Simulation summary

- C1 Si1 [P6_3mc], Nb_Si at the Si core of the basal-plane 90° Shockley partial dislocation, 4H polytype, Burgers vector 1/3⟨1-100⟩, line along ⟨11-20⟩, glide plane (0001), core structure: glide set, with the double-period reconstruction, one defect per 12.3 Å of line: r2SCAN (remark: this method missed its lab check in Si) binding energy to the dislocation in charge state +1 (positive = attractive) 1.06 eV, binding energy to the dislocation in charge state 0 (positive = attractive) 1.54 eV, binding energy to the dislocation in charge state -1 (positive = attractive) 1.71 eV